Q: What does DFT (r2SCAN) give for a H_i center in LaNiSb [P6_3/mmc]?
A: The H binding energy (one added atom) is 0.61 eV, the partial atomic volume of a single added H atom is 3.6 Å³ and the change in the cell's net magnetic moment due to a single hydrogen interstitial is 0.00 μB.